Computed values

With DFT (PBE), we obtain for a free-standing 2D crystal of S3 Sb4 Se3 (+2% in-plane biaxial strain) (remark: doubtful) an ionization potential (IP) of 5.66 eV.
Calculations on a sheet of GaSe with HSE06@PBE yield an ionization potential (IP) of 6.30 eV.
Calculations on a sheet of SnAsSe3 (+4.8% uniaxial strain in its plane, at right angles to a shortest lattice vector) with DFT (PBE) yield an ionization potential (IP) of 5.16 eV.
Calculations on a sheet of ZnSnBr6 (+1% biaxial strain in its plane) with HSE06 hybrid DFT yield an ionization potential (IP) of 8.01 eV.
With DFT (PBE), we obtain for a free-standing 2D crystal of Pt3 S2 Se6 Sn1 (+0.8% uniaxial strain along the shortest lattice vector) an ionization potential (IP) of 5.51 eV.
Calculations on a free-standing 2D crystal of gallium(II) sulfide with DFT (PBE) yield an ionization potential (IP) of 6.27 eV.
Calculations on a sheet of GaSbTe3 with r2SCAN meta-GGA (remark: doubtful: the k-points may have missed a band edge, or a crossing of bands) yield an ionization potential (IP) of 4.87 eV.
Calculations on a free-standing 2D crystal of Mo2 S1 Se3 (+4% uniaxial strain along the shortest lattice vector, other dimensions fixed) with RPBE (remark: doubtful) yield an ionization potential (IP) of 5.19 eV.